amorphous SiO2 with 4.1 OH per nm², reaction butanal → C4H8O* (in which the surface's O-Si bond parts), 1.45 nm² cell, gas at 10 Pa by transition-state theory on r2SCAN+rVV10 (remark: this method missed its lab check on sticking probabilities; one patch of a glass that a learned potential made; the slab has a lower form; with estimated vibrations) → Arrhenius activation energy of the reaction from the adsorbed state (250 °C) 1.88 eV, log10 of the prefactor of the reaction from the adsorbed state in s⁻¹ (250 °C) 12.0, log10 of the rate constant of the reaction from the adsorbed state in s⁻¹ (250 °C) -6.1, log10 of the reverse rate constant in s⁻¹ (250 °C) -8.2, log10 of the reaction probability per collision (250 °C) -13.7
amorphous Si3N4 with 4.3 NH2 and 4.3 NH per nm², reaction N-H* + Ru(dmpd)2 → N-Ru(dmpd)* + Hdmpd (Ru(dmpd)2 = bis(2,4-dimethylpentadienyl)ruthenium) at a full inhibitor layer of acetic acid (bound by AcOH + NH2* → C2H3O2* + NH3; 4.3 per nm²), 1.16 nm² cell, gas at 10 Pa by transition-state theory on ωB97M-V//r2SCAN+rVV10 (remark: not checked against measurements; a higher saddle may lie on the way; a spectator ligand has slipped on or left its metal; its edge-sharing tetrahedra may be unusually reactive; one patch of a glass that a learned potential made; the slab has a lower form; with estimated vibrations) → Arrhenius activation energy of the reaction from the adsorbed state (250 °C) 3.55 eV, log10 of the rate constant of the reaction from the adsorbed state in s⁻¹ (250 °C) -21.3, log10 of the reverse rate constant in s⁻¹ (250 °C) 8.1, log10 of the reaction probability per collision (250 °C) -32.2
OH-terminated amorphous HfO2 (6.7 OH nm⁻²), reaction O-H* + HfCl4 → O-HfCl3* + HCl at a full inhibitor layer of trimethoxy(phenyl)silane (bound by SiPh(OMe)3 + H* → SiC8H11O2* + CH4O; 2.5 per nm²), 10 Pa gas pressure, 1.19 nm² cell by transition-state theory on optB88-vdW//r2SCAN+rVV10 (remark: not checked against measurements; an unconfirmed saddle; one patch of a glass that a learned potential made; other bonds change too; with estimated vibrations) → Arrhenius activation energy of the reaction from the adsorbed state (250 °C) 1.33 eV, log10 of the rate constant of the reaction from the adsorbed state in s⁻¹ (250 °C) 0.3, log10 of the reverse rate constant in s⁻¹ (250 °C) 8.8, log10 of the reaction probability per collision (250 °C) -9.4
hydroxylated monoclinic ZrO2(-111) facet bearing 4.5 bridging OH groups per square nanometer, reaction C4H10O3P* + H2 → BuPO3H2 + H* at a full inhibitor layer of butylphosphonic acid (bound by BuPO3H2 + OH* → PC4H10O3* + H2O; 4.5 per nm²), 10 Pa gas pressure, 1.33 nm² cell by transition-state theory on r2SCAN+rVV10 (remark: this method missed its lab check on layers' densities and losses; an unconfirmed saddle; the reference surface relaxed to a lower form; the saddle may be that of another motion; with estimated vibrations) → Arrhenius activation energy of the reaction from the adsorbed state (250 °C) 2.77 eV, log10 of the prefactor of the reaction from the adsorbed state in s⁻¹ (250 °C) 10.6, log10 of the rate constant of the reaction from the adsorbed state in s⁻¹ (250 °C) -16.1, log10 of the reaction probability per collision (250 °C) -29.6